{"formula": "tetragonal ZrW4O12", "sg": "I4/mmm", "case": "tungsten-site molybdenum, 1 in 8", "xc": "PBEsol", "average DOS within approximately ±0.4 eV of the Fermi level [states/eV per atom]": 0.270}
{"formula": "6R-TaSe2", "sg": "R3m", "xc": "LDA", "average DOS within approximately ±0.4 eV of the Fermi level [states/eV per atom]": 0.537}
{"formula": "trigonal Pd3Ni3GeSi2", "sg": "P31m", "xc": "PBEsol", "average DOS within approximately ±0.4 eV of the Fermi level [states/eV per atom]": 0.283}
{"formula": "Sc4BiTe2Se", "sg": "P2/m", "case": "S substituting for Se, 1 in 4", "xc": "r2SCAN", "average DOS within approximately ±0.4 eV of the Fermi level [states/eV per atom]": 0.523}